First-principles data

When the surface step CH3C(C)CHC* + O* → CH2C(C)CHC* + OH* on the (0001) face of ruthenium is calculated with optB88-vdW//rev-vdW-DF2 (remark: the same calculation in rev-vdW-DF2 missed its lab check), the activation energy relative to the separately adsorbed reactants is 1.50 eV.

When the BCC Mo asymmetric tilt GB (Σ3, GB planes (110)/(114), tilt axis [1-10]) is calculated with RPBE (remark: not checked against measurements), the interfacial work of separation is 4.02 J/m2.

We ran DD-r2SCAN on substitutional C next to substitutional As in silicon (Si) (ground-state configuration in each charge state) (remark: the pair may not be bound) and found that its defect relaxation volume for q = 0 is -15.7 Å^3, its rate of change of formation energy with (001) in-plane biaxial tensile strain at charge 0 is 123 meV/%, its strain sensitivity of the defect formation energy under [110] uniaxial tensile stress, signed minimum over orientations (q = 0) is 0 meV/% and its highest slope of formation energy vs. tensile strain among defect orientations, uniaxial stress along [110], charge 0 is 115 meV/%.

When an H atom (neighbours Ga at 1.63 Å (which has 3 O), In at 2.00 Å (4 O); nearest O at 2.80 and 2.88 Å) at an O vacancy holding one H (charge +1; as H on metal; the missing O was bonded to 1 In, 1 Ga and 1 Zn; nearest metals Ga at 1.8 Å, In at 2.1 Å, Zn at 2.4 Å, In at 3.2 Å and Zn at 3.3 Å) in In-Ga-Zn oxide (amorphous, 4:2:3 metal atomic ratio) is calculated with LAK on r2SCAN geometries (remark: such values missed their lab check, which had only other elements; a learned potential made the glass), the ²H C_Q is 0.081 MHz and the EFG asymmetry parameter η is 0.18.

We ran scalar-relativistic LDA on a single gas-phase pair of neutral Ne and Si atoms (most stable electronic state found, E = 0 for the dissociated atoms) (remark: not checked against measurements) and found that its interaction energy at a separation of 1.4 Å is 4.484 eV, its interaction energy at a separation of 1.5 Å is 2.931 eV, its interaction energy at a separation of 1.6 Å is 1.922 eV, its interaction energy at a separation of 1.8 Å is 0.792 eV, its interaction energy at a separation of 2 Å is 0.269 eV and its interaction energy at a separation of 2.2 Å is 0.036 eV.

When an In atom (with a share of the trapped electrons; neighbours O at 2.10, 2.23, 2.31, 2.43 and 2.45 Å; nearest metal In at 2.81 Å; 2.02 Å from the defect) at an O vacancy (charge 0; the missing O was bonded to 3 In and 1 Ga; nearest metals In at 2.0 Å, Ga at 2.0 Å, In at 2.2 Å, In at 2.5 Å and Zn at 3.5 Å) in underdense amorphous InGaZnO4 of density 4.75 g/cm³ is calculated with r2SCAN ΔSCF (remark: not checked against measurements; a learned potential made the glass), the In 3d core-level binding energy shift relative to the In average in the defect-free film is -0.34 eV.

We ran rev-vdW-DF2 on CN adlayer on the Co/Si-terminated CoSi(100) surface (lateral cell area: 1.17 nm²) (remark: not checked against measurements; the surface itself rearranges) and found that its Ē_f per adsorbate (θ = 8.5 nm⁻², zero of energy: CH4(g), NH3(g), H2(g)) is 2.60 eV.

When gaseous Al(N(CH3)2)(C2H5)2 (10 Pa in N2 carrier gas at 100 Pa) is calculated with unimolecular rate theory on PBE0-D3(BJ) (remark: the same calculation in ωB97M-V missed its lab check on main-group rates), the log₁₀ of the overall single-step unimolecular decomposition rate (s⁻¹) at 100 °C is -8.7, the log₁₀ of the overall single-step unimolecular decomposition rate (s⁻¹) at 200 °C is -4.1, the log₁₀ of the overall single-step unimolecular decomposition rate (s⁻¹) at 300 °C is -1.1, the log₁₀ of the overall single-step unimolecular decomposition rate (s⁻¹) at 400 °C is 1.1 and the T at which k_uni,tot = 0.01 s⁻¹ (one-step decomposition) is 265 °C.

We ran r2SCAN-D4/SMD//B3LYP-D4 on aqueous Si-N acid hydrolysis of Si(NHSiH3)(NH2)2-NHSiH3 (SiN cluster model) with H3O⁺ (3 additional explicit H₂O, etchant at 1 mol L⁻¹, associative reaction path) (remark: this method missed its lab check) and found that its free energy of the adduct INT4 relative to the isolated reactants at 25 °C is -40.5 kJ mol⁻¹, its relative Gibbs energy of transition state 5 (Si–N scission, 25 °C, separated reactants = 0) is -29.9 kJ mol⁻¹ and its G(product complex) − G(separated reactants) at 25 °C is -103.3 kJ mol⁻¹.

When the gas-phase reaction AlH2(CH3CH(CH3)O) → AlH2 + CH3CH(CH3)O is calculated with ωB97M-V//PBE0-D3(BJ) (remark: not checked against measurements), the ΔH_rxn at 298 K is 491.2 kJ mol⁻¹.

We ran PBEsol on the band of the O-H stretch of OH bonded to Si (2 modes per cell) at the reacting site before the step O-H* + SiMe3Cl → O-SiMe3* + HCl on amorphous SiO2 with a surface OH density of 4.1 nm⁻² (A_cell = 1.5 nm²) (remark: one small patch, and a learned potential made the glass) and found that its average bond length for the stretching mode is 0.970 Å.

We ran rev-vdW-DF2 on Ge substituting for one Al atom in the top layer of Al/Ni-terminated NiAl(110) and found that its perpendicular height of germanium measured from the outermost atoms of the clean surface is 0.12 Å, its distance of Ge from the ideal lattice position is 0.12 Å, its Ge–Ni nearest-neighbour distance is 2.47 Å, its Ge–Al nearest-neighbour distance is 2.90 Å, its Bader charge of the germanium atom is -0.06 e and its largest atomic displacement in the host lattice is 0.05 Å.

We ran HSE06 (relaxed in HSE06) on Cl on O's site in amorphous In-Ga-Zn oxide (In:Ga:Zn = 2:1:1) (at an O site originally bonded to Ga at 1.86 Å, Ga at 1.88 Å, Zn at 2.10 Å, In at 2.14 Å, Fermi level at the conduction band minimum, against ½Cl2 and ½O2) (remark: a learned potential made the glass; not checked against measurements; one site in one model) and found that its formation energy at charge +1 is 2.75 eV.

We ran B2GP-PLYP-D3(BJ)//ωB97X-D3(BJ) on the gas-phase dissociative ionization e⁻ + SnH(vinyl) → SnH⁺ + C2H3 + 2 e⁻ (remark: not checked against measurements) and found that its thermochemical threshold at 0 K is 10.03 eV.

When the electron-attachment-induced cleavage of vapor-phase SiFCl2 into neutral SiCl2 and the atomic fluorine anion is calculated with B2GP-PLYP-D3(BJ)//ωB97X-D3(BJ) (remark: not checked against measurements), the thermochemical threshold at 0 K is 1.29 eV.

We ran scalar-relativistic PBE0 on a single gas-phase pair of neutral Pd and Te atoms (most stable electronic state found, E = 0 for the dissociated atoms) (remark: not checked against measurements) and found that its interaction energy at a separation of 1.4 Å is 43.94 eV, its interaction energy at a separation of 1.5 Å is 26.99 eV, its interaction energy at a separation of 1.6 Å is 16.06 eV, its interaction energy at a separation of 1.8 Å is 4.414 eV, its interaction energy at a separation of 2 Å is -0.315 eV and its interaction energy at a separation of 2.2 Å is -1.990 eV.

When Si2H6(a) + Br(a) → SiH3SiH2(a) + HBr(a) on TaSi2(10-12) (Si-terminated) is calculated with harmonic transition-state theory on rev-vdW-DF2 (remark: this method missed its lab check on barriers), the log₁₀(k_−1/s⁻¹), reverse step, per site with θ = 1 for each reacting adsorbate, T = 300 °C is 10.1.

We ran ωB97M-V/C-PCM//B3LYP-D4 with no outer waters on the formation of [PtCl(H2O)3]⁺ from [Pt(H2O)4]²⁺ and Cl⁻ in water with loss of H2O (remark: the same calculation in ωB97M-V/SMD missed its lab check) and found that its log stability constant (log₁₀ K) at 25 °C is 18.5.

When copper impurity at the Σ5 (210)[001] symmetric tilt boundary in fcc rhodium (substitutional (Rh replaced), solute loading 1.24 atoms per nm²) is calculated with r2SCAN + Landauer transport (remark: this method missed its lab check on pure metals' clean boundaries; may not be converged), the solute-induced increase in specific grain boundary resistance is 0.045 fΩ m², the resistance-area product is 0.354 fΩ m², the electron reflection coefficient R (mean) is 45.5 % and the conductance per area from the Landauer formula is 1.284 ×10¹⁵ S/m².

When the reaction 2 Co(CO)3(NO)(g) + 9 AlH(CH3)2(g) → Co2Al9(s) + 2 HCN(g) + 8 CO(g) + 19/2 H2(g) + 14 CH3(g) is calculated with r2SCAN+rVV10//rev-vdW-DF2 (remark: this method missed its lab check, putting depositions too far uphill), the electronic energy change of the reaction, ΔE is 23.74 eV, the Gibbs free energy change at 200 °C for gaseous reactants and products each at 1 bar is 8.75 eV, the Gibbs free energy change at 300 °C for gaseous reactants and products each at 1 bar is 6.11 eV and the Gibbs free energy change at 400 °C for gaseous reactants and products each at 1 bar is 3.48 eV.

We ran LAK on SrGaSn [P63/mmc] (r2SCAN structure) and found that its specific Sharvin conductance, (0001) plane is 0.125 ×10¹⁵ S/m², its specific Sharvin conductance, (10-10) plane is 0.0779 ×10¹⁵ S/m², its specific Sharvin conductance, (11-20) plane is 0.0775 ×10¹⁵ S/m² and its specific Sharvin conductance, (10-11) plane is 0.0819 ×10¹⁵ S/m².

When Si-site Tc in beta-silicon nitride (charge -1, atom: N with 2 Si at 1.68 to 1.69 Å and 1 Tc at 1.88 Å, 1.9 Å from the defect) is calculated with r²SCAN, the ground-state q_Bader(N) is -1.97 e and the Bader charge difference Δq of N (defective minus pristine crystal) is 0.34 e.

We ran PBE0-D3(BJ)/SMD//B3LYP-D4 on P-O cleavage in PO(OH)2-OSi(OH)3 (cluster model of PSG, etchant: OH⁻, solvent: water) (with 3 extra water molecules treated explicitly, 1 mol L⁻¹ etchant, direct pathway involving no adduct) (remark: this method missed its lab check; the change with temperature is unreliable) and found that its log10 of the pseudo-first-order Eyring rate constant per bond in s⁻¹ at 80 °C and 1 mol/L etchant is -6.8.

When the ligand transfer O* + SO2Cl2 → O-SO2Cl* + Cl*, which hands Cl to a top Ti atom (originally bonded to 5 O) on bare rutile TiO2(110) (1.15 nm² cell) is calculated with transition-state theory on ωB97M-V//r2SCAN+rVV10 (remark: not checked against measurements; a higher saddle may lie on the way; sensitive to the slab's thickness; the barrier may be largely the molecule's release from another site), the log10 of the reaction rate per free site (s⁻¹) from the gas at 1 Torr and 250 °C is -9.8, the log10 of the reaction rate per free site (s⁻¹) from the gas at 1 Torr and 350 °C is -8.1, the log10 of the kinetic constant in s⁻¹ for the adsorbed molecule passing over the barrier at 150 °C is -12.5, the log10 of the kinetic constant in s⁻¹ for the adsorbed molecule passing over the barrier at 250 °C is -7.7 and the log10 of the kinetic constant in s⁻¹ for the adsorbed molecule passing over the barrier at 350 °C is -4.3.

When an In atom (bonded to 5 O; 3.60 Å from the defect) at an O vacancy (charge 0; the missing O was bonded to 3 In; nearest metals In at 1.4 Å, In at 2.1 Å, In at 2.2 Å, In at 3.2 Å and In at 3.6 Å) in amorphous In-Ga-Zn oxide (In:Ga:Zn = 10:1:1) is calculated with HSE06 on r2SCAN geometries (remark: such values missed their lab check, which had only other elements; a learned potential made the glass), the indium-115 quadrupolar coupling C_Q is -270 MHz.

When a Ga atom (bonded to 5 O; 2.83 Å from the defect) at an O vacancy holding one H (charge -1; as H on metal; the missing O was bonded to 2 Ga and 2 Zn; nearest metals Ga at 1.3 Å, Zn at 1.8 Å, Zn at 2.1 Å, Zn at 3.2 Å and Zn at 3.4 Å) in amorphous Ga-Zn oxide (Ga:Zn = 1:1) is calculated with LAK on r2SCAN geometries (remark: such values missed their lab check; a learned potential made the glass; metals trap two of the electrons, and in HSE06 such forms are almost never as stable as charge +1), the ⁷¹Ga quadrupolar coupling constant C_Q is -21.8 MHz.

We ran PBE0-D3(BJ)//ωB97X-D3(BJ) on gaseous RhCp(cod) (name: (1,5-cyclooctadiene)(cyclopentadienyl)rhodium) (remark: not checked against measurements) and found that its vertical IP is 6.92 eV and its adiabatic ionization energy (AIE) is 6.49 eV.

We ran rev-vdW-DF2 on Al(CH3CH(CH2)CH3)3 adsorbed on Al-terminated θ-CuAl2(001) precovered with 1.6 acac per nm² (1.83 nm² cell, acac: acetylacetonate) (remark: this method missed its lab check on clean surfaces) and found that its Ead (negative = bound) is -0.94 eV.

We ran r²SCAN on Pca2₁ HfO2 with 3.12% Mn on cation sites, compensated by vacancies on 1.56% of O sites (at zero stress, single quasirandom Hf31MnO63 supercell without domain walls, tensor axes: 1 long axis, 3 along P (P = 0 in fluorite)) (remark: not checked against measurements) and found that its piezoelectric coefficient e33 is -1.15 C/m², its piezoelectric coefficient e31 is -1.69 C/m², its piezoelectric coefficient e32 is -1.42 C/m², its piezoelectric coefficient e15 is -0.27 C/m² and its piezoelectric coefficient e24 is 0.59 C/m².

When diffusion of the Al vacancy along the coincidence interface of Al3Sc(111) with N-terminated TiN(111) (domain-matched at 1:4 surface unit cells, 0° twist, TiN carrying strains of -3.4% and -3.4%) is calculated with r²SCAN (remark: this method missed its lab check; an idealized interface), the migration activation energy Ea,m parallel to [10-1] is 1.28 eV, the migration activation energy Ea,m parallel to [-12-1] is 1.28 eV, the lowest-direction migration energy relative to bulk is 0.23 eV and the migration barrier in the easiest direction minus the bulk's, plus the segregation energy is -0.25 eV.

When gaseous ZrF3(NH2) (name: amidotrifluorozirconium) is calculated with B2GP-PLYP-D3(BJ)//ωB97X-D3(BJ) (remark: not checked against measurements), the vertical IP is 10.55 eV, the adiabatic ionization energy (AIE) is 9.79 eV, the EA (adiabatic) is 0.22 eV and the anion VDE is 1.50 eV.

When In-site Au in indium phosphide (InP) (defects of charge -2 at 1 × 10²⁰ cm⁻³, no scattering by free electrons or holes) is calculated with PBEsol (partly with r2SCAN force constants) + T-matrix and Boltzmann transport (remark: the same calculation in r2SCAN missed its lab check on dopants that give free carriers; the defect's scattering is probably a little low), the κ_lat at 300 K with the defect modeled as a pure force-constant perturbation is 25.5 W/mK.